Calculated properties

| Formula | Space group | Theory | Calculated E_gap [eV] |
|---|---|---|---|
| Zr2CoNiSi2 | R-3m | HSE06 | 0.00 |
| KAlO2 | Pbca | LDA | 4.02 |